DFT results

crystal	case	functional	remark	deepest penetration of the helium projectile beneath the uppermost slab atom (negative if it stays above that atom) [angstrom]	shortest distance reached between the projectile and any tungsten atom [angstrom]	max. recoil energy (target W atoms) [eV]
bare W(100)	one impact of a neutral 15 eV He atom, incident along the normal, on a line that passes 1.36 Å from W at the top and 1.23 Å from W 1.5 Å below the top, slab at 0 K	r2SCAN molecular dynamics	one trajectory, not a mean	0.84	1.22	0.64